First-principles data

Task: estimate the HSE06 + spin-orbit coupling result for valence-band holes in CuTe$_{2}$Br (P2$_{1}$/c, #14).
Answer: peak thermoelectric power factor per relaxation time at 300 K 11 ×10¹⁰ W/(m K² s), peak thermoelectric power factor per relaxation time at 600 K 21 ×10¹⁰ W/(m K² s) and peak thermoelectric power factor per relaxation time at 900 K 26 ×10¹⁰ W/(m K² s)

Q: What does r2SCAN + spin-orbit coupling give for valence-band holes in bismuth tellurochloride (BiTeCl) (P6$_{3}$mc, #186) (remark: The undoped crystal's own electrons and holes change the coefficient by 10 μV/K or more up to 10¹⁸ per cm³ at 600 K and up to 10¹⁹ at 900 K, and the second set's often at heavier doping and lower temperature too. Those values, of which some even have their sign reversed, hang on the gap, and on giving electrons and holes the same relaxation time. r2SCAN usually makes a gap too narrow. HSE06 gives these bands a gap of 0.78 eV)?
A: The peak thermoelectric power factor per relaxation time at 300 K is 2.4 ×10¹⁰ W/(m K² s), the peak thermoelectric power factor per relaxation time at 600 K is 9.2 ×10¹⁰ W/(m K² s) and the peak thermoelectric power factor per relaxation time at 900 K is 19 ×10¹⁰ W/(m K² s).